Computed values

optB88-vdW//rev-vdW-DF2 run on the reaction Si3H8* → SiH3SiHSiH3* + H* on Ru/Si-terminated CsCl-type RuSi(110) precovered with 2.1 tmm per nm², 0.97 nm² cell, tmm: trimethylenemethane (remark: not checked against measurements; an adsorbate has partly split; it may split as it lands; the surface itself rearranges; a bond is so stretched that an adsorbate may be little more than its pieces; the layer rearranges into a higher form than its reference, and a lower one may exist) finished: reaction energy for separately adsorbed reactants and products = 0.48 eV